| Crystal | Case | Method | Remark | Quadrupole coupling C_Q of ¹⁷O [MHz] |
|---|---|---|---|---|
| amorphous-phase InGaZnO4 | O atom (bonded to 2 In, 1 Ga and 1 Zn; 2.82 Å from the defect) at interstitial H (charge -1; as a hydroxyl; nearest metals Zn at 2.2 Å, Zn at 2.3 Å, Ga at 2.4 Å, In at 2.7 Å and In at 3.0 Å) | HSE06 on r2SCAN geometries | such values missed their lab check; a learned potential made the glass; it may ionize in a larger cell; metals trap two of the electrons, and in HSE06 such forms are almost never as stable as charge +1; includes a lasting rearrangement of the glass | 3.82 |
| non-crystalline In–Ga–Zn oxide with [In]:[Ga]:[Zn] = 1:2:1 | O atom (bonded to 1 In and 2 Ga at 1.82 to 2.26 Å), defect-free quenched configuration #1 | r2SCAN with semicore states | such values missed their lab check; a learned potential made the glass | 5.62 |